Formula, Space group, Theory, Result
SnCu6Y12, Im-3, DFT (r2SCAN), Im ε_inter at ħω = 3 eV 8.6; Im ε_inter at ħω = 5 eV 5.6
BaZrSb2, R-3m, r2SCAN+rVV10, Im ε_inter at ħω = 0.5 eV 4.4; Im ε_inter at ħω = 0.75 eV 18; Im ε_inter at ħω = 1 eV 22; Im ε_inter at ħω = 1.25 eV 18; Im ε_inter at ħω = 1.5 eV 15; Im ε_inter at ħω = 2 eV 8.3